First-principles data

Within BEEF-vdW, the (100) surface plane of Cu1 Ga1 Pd1 (I4mm) (4.6 Å film) is found to have a density of states within about 0.2 eV of the Fermi level of 0.443 states/eV per atom.
Within rVV10, the (001) surface plane of Ni1 Ru2 (Cmcm) (10.5 Å film) is found to have a density of states within about 0.2 eV of the Fermi level of 1.242 states/eV per atom.
Within r2SCAN, the (001) surface plane of ordered Hf0.5Ti0.5N (I4_1/amd) (8.7 Å film) is found to have a density of states within about 0.2 eV of the Fermi level of 0.437 states/eV per atom.
Within r2SCAN, the (010) surface plane of Ni2 Sc2 Zn1 (Immm) (10.2 Å film) is found to have a density of states within about 0.2 eV of the Fermi level of 0.776 states/eV per atom.
The (110) surface plane of Hf5 Zn1 (P4/mmm) (8.9 Å film) was studied in r2SCAN, where its density of states within about 0.2 eV of the Fermi level equals 1.227 states/eV per atom.
The (101) surface plane of Hf5 N4 (I4/m) (11.5 Å film) was studied in mTASK, where its density of states within about 0.2 eV of the Fermi level equals 0.335 states/eV per atom.
The (010) surface of TaNb2 (Cmmm) (20.8 Å film) was studied in r2SCAN+SOC, where its density of states within about 0.2 eV of the Fermi level equals 1.370 states/eV per atom.
The (101) surface plane of ditungsten boride (I4/mcm) (7.2 Å film) was studied in r2SCAN, where its density of states within about 0.2 eV of the Fermi level equals 0.510 states/eV per atom.
The (111) surface plane of Cu3Au-type Pt3Sn (11.6 Å film) was studied in HSE06, where its density of states within about 0.2 eV of the Fermi level equals 0.537 states/eV per atom.
Within PBEsol, the (10-10) surface plane of Mg3 Rh2 Ru1 Sn3 (P-62m) (6.5 Å film) is found to have a density of states within about 0.2 eV of the Fermi level of 0.596 states/eV per atom.
Within PBEsol, the (001) surface of Rh2Sn (Pnma) (4.0 Å film) is found to have a density of states within about 0.2 eV of the Fermi level of 1.534 states/eV per atom.
Ge1 N1 Sr2 Zn1 (P2_1/m) was studied in WC, where its density of states within about 0.2 eV of the Fermi level equals 0.546 states/eV per atom.